Calculated properties

Compound	Method	Energy from the start [eV]
Si: silicon with 3 C and 2 N added, structure 5ef943	PBEsol	-3.33